Simulation summary

PBEsol+D3(BJ) predicts that a 2D slab of As2Te3 (uniaxially strained by +1.5% along a shortest lattice vector, transverse dimensions unchanged) has an electron affinity of 4.29 eV. r2SCAN gives a sheet of AgBiCl4 (on the lattice of NaBiCl4) an electron affinity of 4.53 eV. LAK predicts that a 2D slab of ZrSnS2Se2 (uniaxial strain of -2% parallel to the shortest primitive vector) (remark: doubtful) has an electron affinity of 6.16 eV. r2SCAN+D3(BJ) predicts that a 2D slab of TlGaSSe (remark: doubtful) has an electron affinity of 5.34 eV. RPBE gives a 2D slab of BiSbSeTe2 (ε_biax = +1% in plane) (remark: doubtful) an electron affinity of 4.60 eV. HSE06 gives a 2D slab of ScSb3Se2Te4 (uniaxial strain ε_yy = +2.4%, y in-plane and ⊥ shortest lattice vector) (remark: doubtful) an electron affinity of 4.03 eV. PBE gives a 2D slab of GaSe (uniaxial strain of -1% parallel to the shortest primitive vector) an electron affinity of 3.94 eV. revPBE gives a 2D slab of GeSe an electron affinity of 3.27 eV.